When ScAg3Zn8 [P3m1] is calculated with DFT (r2SCAN), the volume per atom is 15.4 Å^3/atom.